Simulation summary

Calculations on Rh₅Zn [P4/mmm] ((001) plane strained biaxially by +1.6%) with DFT-r2SCAN yield an average DOS within approximately ±0.2 eV of the Fermi level of 1.263 states/eV per atom, an energy difference ΔE with respect to the unstrained lattice of 6.985 meV atom⁻¹ and an average of the two in-plane principal stresses (tension taken as positive) of 4.771 GPa.

With PBEsol+SOC, we obtain for MnCo₂Ga₃ [P4/mmm] an average DOS within approximately ±0.2 eV of the Fermi level of 0.454 states/eV per atom, a largest on-site spin moment of 2.628 Bohr magnetons and a largest single-atom μ_orb (magnitude) of 0.013 Bohr magnetons.

With DFT-PBEsol, we obtain for Ru₆Ge₂Si [P6̄] an average DOS within approximately ±0.2 eV of the Fermi level of 0.816 states/eV per atom, a VRH shear modulus G of 89.90 GPa, an E_Hill of 240.4 GPa, an elastic constant C11 of 346.9 GPa, an elastic constant C12 of 227.3 GPa and an elastic constant C13 of 172.9 GPa.

With rVV10, we obtain for W₃SSe₅ [P3m1] an average DOS within approximately ±0.2 eV of the Fermi level of 0.419 states/eV per atom, a VRH shear modulus G of 26.25 GPa, an E_Hill of 66.57 GPa, an elastic constant C11 of 142.9 GPa, an elastic constant C12 of 3.50 GPa and an elastic constant C13 of 30.33 GPa.

Calculations on Hf4N [Cmmm] with MS-PBEl yield an average DOS within approximately ±0.2 eV of the Fermi level of 0.456 states/eV per atom.

With AM05, we obtain for RuPtO₄ [Cmmm] ((001) plane strained biaxially by +2.4%) an average DOS within approximately ±0.2 eV of the Fermi level of 0.637 states/eV per atom, an energy difference ΔE with respect to the unstrained lattice of 13.15 meV atom⁻¹ and an average of the two in-plane principal stresses (tension taken as positive) of 8.502 GPa.

With r2SCAN+SOC, we obtain for MnIn₂ [P4/mmm] an average DOS within approximately ±0.2 eV of the Fermi level of 0.509 states/eV per atom, a largest on-site spin moment of 3.675 Bohr magnetons and a largest single-atom μ_orb (magnitude) of 0.011 Bohr magnetons.

With DFT-HSE06, we obtain for AgYAl [P63/mmc] an average DOS within approximately ±0.2 eV of the Fermi level of 0.538 states/eV per atom, a VRH shear modulus G of 49.56 GPa, an E_Hill of 121.8 GPa, an elastic constant C11 of 165.4 GPa, an elastic constant C12 of 49.20 GPa and an elastic constant C13 of 42.38 GPa.

Calculations on W3Ag [Pm-3m] with DFT (LDA) yield an average DOS within approximately ±0.2 eV of the Fermi level of 0.575 states/eV per atom and an average band velocity magnitude at EF of 6.216 10⁵ m/s.

With DFT-r2SCAN, we obtain for La₂ZrTaGe₂ [Immm] (using the La₂HfZrGe₂ cell parameters) an average DOS within approximately ±0.2 eV of the Fermi level of 1.271 states/eV per atom.

With DFT-HSE06, we obtain for Mn₃Pb [Fm3̄m] (using the Mn₃Ge cell parameters) an average DOS within approximately ±0.2 eV of the Fermi level of 0.527 states/eV per atom, a DOS spin polarization near EF of -61.45 % and a largest on-site spin moment of 4.227 Bohr magnetons.

With rev-vdW-DF2, we obtain for CuZn₂WAs₄ [I4̄2m] an average DOS within approximately ±0.2 eV of the Fermi level of 0.526 states/eV per atom.

With DFT-r2SCAN, we obtain for V4Si3Ge [R3] an average DOS within approximately ±0.2 eV of the Fermi level of 0.462 states/eV per atom.

With DFT-r2SCAN, we obtain for CaRh₂GaSi [I4mm] (under an applied pressure of 15 GPa) an average DOS within approximately ±0.2 eV of the Fermi level of 0.382 states/eV per atom.

With r2SCAN+rVV10, we obtain for TaCr7 [I4/mmm] an average DOS within approximately ±0.2 eV of the Fermi level of 0.559 states/eV per atom.

Calculations on TaAu [Cmcm] (using the TaPt cell parameters) with r2SCAN+rVV10 yield an average DOS within approximately ±0.2 eV of the Fermi level of 0.831 states/eV per atom and an average band velocity magnitude at EF of 3.947 10⁵ m/s.

Calculations on Cu (+2% uniaxial deformation along [110], cell otherwise fixed) with DFT-PBEsol yield an average DOS within approximately ±0.2 eV of the Fermi level of 0.303 states/eV per atom, an average band velocity magnitude at EF of 10.79 10⁵ m/s, a Drude ħω_p (rms average over x, y and z) of 8.970 eV, a directionally averaged resistivity–mean free path product of 6.632 10⁻¹⁶ Ω m², an energy difference ΔE with respect to the unstrained lattice of 3.517 meV atom⁻¹ and a uniaxial normal stress (compression negative) of 4.899 GPa. In experiments on unstrained Cu (Fm-3m), the plasma energy is 8.4 eV (300 K, infrared Drude fit).

With DFT-PBEsol, we obtain for WCo₄Al₃ [I4/mmm] (using the WRu₄Al₃ cell parameters) an average DOS within approximately ±0.2 eV of the Fermi level of 0.386 states/eV per atom, a DOS spin polarization near EF of 60.95 % and a largest on-site spin moment of 0.822 Bohr magnetons.

Calculations on SrZnCu₂As₂ [P3̄m1] with DFT-r2SCAN yield an average DOS within approximately ±0.2 eV of the Fermi level of 0.091 states/eV per atom.

Calculations on YPt₂Li [I4/mmm] (using the YPt₂Cu cell parameters) with DFT (LDA) yield an average DOS within approximately ±0.2 eV of the Fermi level of 0.564 states/eV per atom and an average band velocity magnitude at EF of 4.905 10⁵ m/s.

With HSE03+SOC, we obtain for Ca₂HfZrSbP₃ [Pm] an average DOS within approximately ±0.2 eV of the Fermi level of 0.121 states/eV per atom.

Calculations on In₃AlSe₆ [R3] with DFT (LDA) yield an average DOS within approximately ±0.2 eV of the Fermi level of 0.126 states/eV per atom.

Calculations on Ag₃Sb [Pmmn] (+2.25% (010) biaxial strain, out-of-plane dimension fixed) with MS0 yield an average DOS within approximately ±0.2 eV of the Fermi level of 0.214 states/eV per atom, an energy difference ΔE with respect to the unstrained lattice of 11.19 meV atom⁻¹ and an average of the two in-plane principal stresses (tension taken as positive) of 3.995 GPa.

With DFT-r2SCAN, we obtain for YIrAl [P6̄2m] an average DOS within approximately ±0.2 eV of the Fermi level of 0.709 states/eV per atom.